Computed values

Compound	Case	Functional	Remark	out-of-plane IR intensity per cell [km/mol]
(101) surface of α-cristobalite SiO2 with 4.9 Q³ silanols/nm²	band of the Si-O stretch of O bonded to Hf and Si (mixed with the Hf-O stretch of O bonded to Hf and Si; one mode per cell) at the reacting site after the step O-H* + HfCp2Cl2 → O-Hf(C5H5)2Cl* + HCl, in-plane cell area of 1.6 nm²	r2SCAN+rVV10	not checked against measurements; the product may have lower forms	560